DFT results

* LaNiCu2(110) surface [No. 2], 12.1 Å thick: HSE calculated band gap 0.00 eV
* ZrTiSnS6 [No. 146]: rVV10 calculated band gap 0.22 eV